First-principles data

Formula	Case	Functional	Isotropic ¹⁷O hyperfine coupling a [MHz]	Axial ¹⁷O hyperfine coupling b (A∥ = a + 2b) [MHz]	Quadrupole coupling eQVzz/h of ¹⁷O [MHz]	Field-gradient asymmetry η	Net spin on the atom (in its Voronoi cell) [electrons]	Net p spin on the atom (in its PAW sphere) [electrons]
low quartz (SiO2)	Ir interstitial defect, charge +1, spin 1, about C2 symmetry, nucleus: O with 2 Si at 1.66 to 1.67 Å and 1 Ir at 2.08 Å, 2.08 Å from the atom with the most spin, mean of 2 alike	hybrid DFT (HSE06)	-0.08	-0.77	5.84	0.51	0.009	-0.004